Computed values

compound  space group  method  remark  mixing energy relative to BaZrO<sub>3</sub> and BaTaO<sub>3</sub> in the Pm-3m structure [meV per atom]
Ba<sub>2</sub>ZrTaO<sub>6</sub>  Fm-3m, No. 225  PBE  doubtful: it includes the strain energy of another functional's geometry  -5.056